Calculations on triclinic erbium orthoborate (space group P$\bar{1}$) with PBE0 yield an ε$_{inf}$ of 3.42, a frequency of the lowest Γ-point optical mode of 73 cm^-1 and a highest Γ-point phonon frequency including LO–TO splitting of 1444 cm^-1.

With r²SCAN, with independent particles, we obtain for L10 MnIr (space group P4/mmm) an imaginary part of the film's refractive index at 193 nm of 2.09, a film refractive index at 193 nm of 1.08 and a thickness needed to block 193 nm light to OD 3 of 54 nm.

Calculations on orthorhombic WRhPt (space group Imm2) (spin-orbit: if heavy) with the Boltzmann equation for a metal (r²SCAN, scaled by Ziman's formula, with PBEsol's spin-orbit correction) yield a Ziman resistivity ρ$_e$-ph at T = 77 K (r²SCAN plus SOC correction, if any) of 2.12 uOhm cm.

With r2SCAN, we obtain for orthorhombic KZnH$_2$F (space group Pnma) an enthalpy of formation of -1.0 eV/atom.

With r²SCAN+rVV10, we obtain for rhombohedral CaMgSn$_2$S$_4$ (space group R$\bar{3}$m) a D$_{calc}$ of 3.97 g/cm3, a formation energy ΔE$_{cp}$ relative to the most competing phases of 116 meV per atom and a cohesive energy per atom of 4.10 eV/atom.

Calculations on trigonal Mg$_2$VO$_3$ (space group P$\bar{3}$m1) (temperature: 300, mass of: V, mass: 58.7) with Boltzmann equation in r²SCAN, with V's mass set to 58.7 (remark: without scattering by spins) yield a κ$_L$ along b at 300 K (r2SCAN, phonon BTE, modified mass for one element) of 27.55 W/m·K and a r²SCAN Boltzmann transport lattice thermal conductivity κ$_{lat}$ along c at 300 K with an artificial mass for one element of 22.37 W/m·K.

Calculations on orthorhombic MgCoCrS$_4$ (space group Imma) with r2SCAN yield a G of 39 GPa and a Young's modulus (Y) of 103 GPa.

Calculations on cubic magnesium sulfide (space group F$\bar{4}$3m) (temperature: 300) with Boltzmann equation in the hybrid HSE06 yield a HSE06 lattice thermal conductivity κ$_{lat}$ at 300 K, averaged over x, y and z of 42.3 W/m·K, a lattice thermal conductivity along the least conductive direction at 300 K (BTE, HSE06) of 42.28 W/m·K, a κ$_L$,max/κ$_L$,min at 300 K (HSE06, BTE) of 1.00, an average phonon linewidth as a percentage of frequency at 300 K from a BTE calculation at the HSE06 level of 0.65 % and a ratio of coherences' conductivity κ$_C$ to total lattice thermal conductivity at 300 K (Boltzmann equation, HSE06) of 0.45 %.

Calculations on tetragonal LiCa$_2$BiTi$_4$O$_{12}$ (space group P4$_2$mc) with r²SCANh yield a calculated minimum direct energy gap of 2.80 eV, a calculated electronic band gap E$_g$ with SOC included of 2.77 eV, a D$_{calc}$ of 5.08 g/cm3 and a formation energy ΔE$_{cp}$ relative to the most competing phases of 41 meV per atom.

Calculations on Ti3Pd2CuO (space group Fd-3m) with r2SCAN yield an RMS Fermi velocity v$_F$,rms of 1.97 10⁵ m/s, a Drude plasma frequency for E ∥ a of 2.33 eV, an ω$_p$,b of 2.33 eV and a plasma frequency for light polarized along c of 2.33 eV.

With r2SCAN, we obtain for trigonal cerium oxyselenide (space group P$\bar{3}$m1) (temperature: 300) (remark: without scattering by spins) a phonon thermal conductivity κ$_{ph}$ in the direction where it is highest, from the Boltzmann equation with r2SCAN at 300 K of 7.50 W/m·K, an isotopically pure average lattice thermal conductivity at 300 K (r2SCAN, BTE) of 7.46 W/m·K, a κ$_{ph}$,a (300 K, r2SCAN BTE) of 7.50 W/m·K, a κ$_L$ along b at 300 K (r2SCAN, phonon BTE) of 7.50 W/m·K and a c-axis lattice thermal conductivity at 300 K from the Boltzmann transport equation with r2SCAN of 7.04 W/m·K.

Calculations on the (001) surface of orthorhombic K$_5$Te (space group Pmmn) with r2SCAN yield a work function of 2.3 eV.

Calculations on Ru4TlSb9Te3 (space group R3) with r2SCAN yield a total magnetic moment per atom of 0.0 μB per atom.

Calculations on orthorhombic GeSbTe (space group Pnna) with HSE06+D3 yield a total magnetic moment per atom of 0.0 μB per atom.

With r2SCAN, we obtain for the (100) surface of orthorhombic Gd$_6$Si$_3$B (space group Amm2) a specific surface energy of 1.2 J/m^2.

With r2SCAN, we obtain for monoclinic Lu$_2$O$_2$(O$_2$) (space group P2$_1$/c) a G of 75 GPa and a Young's modulus (Y) of 196 GPa.